Computed values

[DFT-r2SCAN] SrCuAsF (space group P4/nmm): a-axis lattice constant = 4.104 Å, c = 8.634 Å, ρ = 5.597 g/cc, mean distance to the closest neighbouring atom = 2.460 Å, shortest interatomic distance = 2.431 Å